Calculated properties

According to DFT-PBEsol, the (11-20) surface of Ti2Ni3Cu (P-3m1) (8.3 Å film) has a work function of 4.30 eV. According to DFT (LDA), the NbNiSi (100) surface (P4/nmm, tetragonal) (thickness t = 7.1 Å) has a work function of 4.58 eV. According to DFT-PBEsol, the (100) surface of Rh2In2Sn (P4/mbm) (7.1 Å film) has a work function of 4.54 eV. According to DFT-r2SCAN, the (11-20) surface of Mn3Fe2Co2 (R3m) (4.8 Å film) (remark: doubtful) has a work function of 4.02 eV. At the r2SCAN+rVV10 level, the TiCoP (010) surface (Pnma, orthorhombic) (thickness t = 7.0 Å) shows a work function of 4.46 eV. According to DFT (LDA), the Ta4W4Mo3 (110) surface (C2/m, monoclinic) (thickness t = 8.9 Å) has a work function of 4.38 eV. At the r2SCAN+SOC level, the (11-20) surface of TaNb2VC2 (P3m1) (7.7 Å film) shows a work function of 3.43 eV. According to DFT (LDA), the YNiIn2 (001) surface (Cmcm, orthorhombic) (thickness t = 7.3 Å) has a work function of 4.20 eV. At the HLE17 level, the (110) surface of Sc4AuSe3 (P2/c) (9.8 Å film) shows a work function of 3.76 eV. According to DFT-HSE06, the (001) surface of YPt4Ge (Pmma) (13.7 Å film) has a work function of 3.84 eV. According to BEEF-vdW, a neutral F vacancy (site 3 of 6) in a sheet of ZnBi2F12 (30-atom cell) (remark: doubtful) has a work function of 8.63 eV. According to TASK, the Sc3TeSe (010) surface (P21/m, monoclinic) (thickness t = 5.8 Å) (remark: doubtful: the cell's symmetry or starting geometry may have kept it from a lower structure) has a work function of 2.71 eV.